First-principles data

We ran SCAN+rVV10 on ordered MoS0.5Te1.25Se0.25 (space group Pm, no. 6) and found that its excess enthalpy over a mechanical mixture of Pmn21 Mo2STe3 and Pmn21 Mo2SSe3 is 1.192 meV atom⁻¹.